DFT results

Within r2SCAN, GaZr$_4$S$_8$ (No. 216) is found to have a DOS(E$_F$) of 0.50 per eV per atom.

Within r2SCAN, Sc$_5$Au$_2$Si$_2$ (No. 64) is found to have a DOS(E$_F$) of 0.69 per eV per atom.

Ti6MnIr5 (Cmmm) was studied in r2SCAN, where its DOS(E$_F$) equals 0.73 per eV per atom.

Within r2SCAN, CeCu₅Sn (Pnma) is found to have a DOS(E$_F$) of 0.39 per eV per atom.

LiBaCuAs$_2$ (No. 119) was studied in r2SCAN, where its DOS(E$_F$) equals 0.11 per eV per atom.

Chevrel-phase CuMo$_3$S$_4$ (No. 2) was studied in r2SCAN, where its DOS(E$_F$) equals 0.61 per eV per atom.

ordered TiGe$_{0.75}$Si$_{0.25}$ (No. 11) was studied in r2SCAN, where its DOS(E$_F$) equals 0.22 per eV per atom.

LaRh$_4$Ga$_6$ (No. 187) was studied in r2SCAN, where its DOS(E$_F$) equals 0.39 per eV per atom.

TiCo$_2$Cu (No. 225) was studied in r2SCAN, where its DOS(E$_F$) equals 0.57 per eV per atom.

ZrAsP (No. 62) was studied in r2SCAN, where its DOS(E$_F$) equals 0.10 per eV per atom.

Au4SnSb (P1) was studied in r2SCAN, where its DOS(E$_F$) equals 0.35 per eV per atom.

CaCo$_2$Zn$_9$ (No. 141) was studied in r2SCAN, where its DOS(E$_F$) equals 0.42 per eV per atom.